Simulation summary

[r2SCAN+rVV10] La6FeBr10 (space group P41), 57Fe Mössbauer spectrum: isomer shift against α-iron (Fe) = -0.57 mm/s, quadrupole splitting (Fe) = 2.89 mm/s, field gradient Vzz (Fe) = 17.3 ×10²¹ V/m², field gradient's asymmetry (Fe) = 0.08
[DFT-r2SCAN] TaMnFeGe (space group F-43m), 57Fe Mössbauer spectrum: isomer shift against α-iron (Fe) = 0.24 mm/s, quadrupole splitting (Fe) = 0.00 mm/s
[DFT-r2SCAN] FeB4 (space group Immm), 57Fe Mössbauer spectrum: isomer shift against α-iron (Fe) = 0.06 mm/s, quadrupole splitting (Fe) = -0.96 mm/s, field gradient Vzz (Fe) = -5.72 ×10²¹ V/m², field gradient's asymmetry (Fe) = 0.28
[DFT-r2SCAN] Hf2FePdSb2 (space group I-42d), 57Fe Mössbauer spectrum: isomer shift against α-iron (Fe) = 0.17 mm/s, quadrupole splitting (Fe) = 0.07 mm/s, field gradient Vzz (Fe) = 0.40 ×10²¹ V/m², field gradient's asymmetry (Fe) = 0.00
[DFT-r2SCAN] gudmundite (FeSbS), 57Fe Mössbauer spectrum: isomer shift against α-iron (Fe) = 0.32 mm/s, quadrupole splitting (Fe) = -0.85 mm/s, field gradient Vzz (Fe) = -5.04 ×10²¹ V/m², field gradient's asymmetry (Fe) = 0.21
[DFT-r2SCAN] Nb2FeB2 (space group Cmmm), 57Fe Mössbauer spectrum: isomer shift against α-iron (Fe) = -0.02 mm/s, quadrupole splitting (Fe) = 0.02 mm/s, field gradient Vzz (Fe) = 0.113 ×10²¹ V/m², field gradient's asymmetry (Fe) = 0.48, spin moment in atomic sphere (Fe) = 2.44 μB
[DFT-r2SCAN] YFeRuP2 (space group I-4m2), 57Fe Mössbauer spectrum: isomer shift against α-iron (Fe) = 0.38 mm/s, quadrupole splitting (Fe) = -0.31 mm/s, field gradient Vzz (Fe) = -1.87 ×10²¹ V/m², field gradient's asymmetry (Fe) = 0.00
[DFT-r2SCAN] HfFe4As2 (space group P42/mnm), 57Fe Mössbauer spectrum: isomer shift against α-iron (Fe) = 0.35 mm/s, quadrupole splitting (Fe) = 0.48 mm/s, field gradient Vzz (Fe) = 2.52 ×10²¹ V/m², field gradient's asymmetry (Fe) = 0.94, spin moment in atomic sphere (Fe) = 2.59 μB
[DFT-r2SCAN] FeTi6N4 (space group Cmcm), 57Fe Mössbauer spectrum: isomer shift against α-iron (Fe) = -0.51 mm/s, quadrupole splitting (Fe) = 1.00 mm/s, field gradient Vzz (Fe) = 5.40 ×10²¹ V/m², field gradient's asymmetry (Fe) = 0.83
[r2SCAN+rVV10] C26H24Cl2FeN8O10S2 (space group P-1), 57Fe Mössbauer spectrum: isomer shift against α-iron (Fe) = 0.47 mm/s, quadrupole splitting (Fe) = 1.19 mm/s, field gradient Vzz (Fe) = 7.02 ×10²¹ V/m², field gradient's asymmetry (Fe) = 0.37
[DFT-r2SCAN] FePdAs6 (space group C2/m), 57Fe Mössbauer spectrum: isomer shift against α-iron (Fe) = 0.19 mm/s, quadrupole splitting (Fe) = -0.28 mm/s, field gradient Vzz (Fe) = -1.54 ×10²¹ V/m², field gradient's asymmetry (Fe) = 0.84
[r2SCAN+rVV10] C18H28FeN14O2Se2 (space group P-1), 57Fe Mössbauer spectrum: isomer shift against α-iron (Fe) = 0.37 mm/s, quadrupole splitting (Fe) = -0.26 mm/s, field gradient Vzz (Fe) = -1.55 ×10²¹ V/m², field gradient's asymmetry (Fe) = 0.23
[DFT-r2SCAN] FeAl3Si2 (space group I4cm), 57Fe Mössbauer spectrum: isomer shift against α-iron (Fe) = 0.15 mm/s, quadrupole splitting (Fe) = -0.04 mm/s, field gradient Vzz (Fe) = -0.26 ×10²¹ V/m², field gradient's asymmetry (Fe) = 0.00
[r2SCAN+rVV10] C15H19BBr2Fe (space group P-1), 57Fe Mössbauer spectrum: isomer shift against α-iron (Fe) = 0.40 mm/s, quadrupole splitting (Fe) = 1.75 mm/s, field gradient Vzz (Fe) = 10.1 ×10²¹ V/m², field gradient's asymmetry (Fe) = 0.50
[DFT-r2SCAN] LiSm2FeO6 (space group R-3), 57Fe Mössbauer spectrum (remark: 4f moments left out): isomer shift against α-iron (Fe) = -0.36 mm/s, quadrupole splitting (Fe) = 0.08 mm/s, field gradient Vzz (Fe) = 0.45 ×10²¹ V/m², field gradient's asymmetry (Fe) = 0.16, spin moment in atomic sphere (Fe) = 2.39 μB
[r2SCAN+rVV10] CaFe(NO)(CN)5·4H2O (space group P-1), 57Fe Mössbauer spectrum: isomer shift against α-iron (Fe) = -0.31 mm/s, quadrupole splitting (Fe) = 1.44 mm/s, field gradient Vzz (Fe) = 8.64 ×10²¹ V/m², field gradient's asymmetry (Fe) = 0.08
[DFT-r2SCAN] Cs2YbFe(CN)6 (space group Fm-3m), 57Fe Mössbauer spectrum: isomer shift against α-iron (Fe) = -0.20 mm/s, quadrupole splitting (Fe) = 0.00 mm/s
[DFT-r2SCAN] Cs2CdFe(CN)6 (space group Fm-3m), 57Fe Mössbauer spectrum: isomer shift against α-iron (Fe) = -0.19 mm/s, quadrupole splitting (Fe) = 0.00 mm/s
[DFT-r2SCAN] PuFe2GeC (space group Cmcm), 57Fe Mössbauer spectrum: isomer shift against α-iron (Fe) = 0.12 mm/s, quadrupole splitting (Fe) = -0.77 mm/s, field gradient Vzz (Fe) = -4.34 ×10²¹ V/m², field gradient's asymmetry (Fe) = 0.64, spin moment in atomic sphere (Fe) = 2.07 μB
[DFT-r2SCAN] PaFeSi2 (space group Pnma), 57Fe Mössbauer spectrum: isomer shift against α-iron (Fe) = 0.09 mm/s, quadrupole splitting (Fe) = -0.72 mm/s, field gradient Vzz (Fe) = -4.07 ×10²¹ V/m²
[r2SCAN+rVV10] C28H16Cu2FeN12 (space group P-1), 57Fe Mössbauer spectrum: isomer shift against α-iron (Fe) = 0.26 mm/s, quadrupole splitting (Fe) = 0.57 mm/s, field gradient Vzz (Fe) = 3.06 ×10²¹ V/m², field gradient's asymmetry (Fe) = 0.87
[r2SCAN+rVV10] SrFe3Cl12 (space group R3c), 57Fe Mössbauer spectrum: isomer shift against α-iron (Fe) = 0.24 mm/s, quadrupole splitting (Fe) = -0.42 mm/s, field gradient Vzz (Fe) = -2.45 ×10²¹ V/m², field gradient's asymmetry (Fe) = 0.44, spin moment in atomic sphere (Fe) = 3.65 μB
[r2SCAN+rVV10] FeAlH3 (space group Cmcm), 57Fe Mössbauer spectrum: isomer shift against α-iron (Fe) = 0.10 mm/s, quadrupole splitting (Fe) = 0.81 mm/s, field gradient Vzz (Fe) = 4.82 ×10²¹ V/m², field gradient's asymmetry (Fe) = 0.25
[r2SCAN+rVV10] Pb2Fe(CN)6 (space group P-3), 57Fe Mössbauer spectrum: isomer shift against α-iron (Fe) = -0.24 mm/s, quadrupole splitting (Fe) = -0.15 mm/s, field gradient Vzz (Fe) = -0.89 ×10²¹ V/m², field gradient's asymmetry (Fe) = 0.00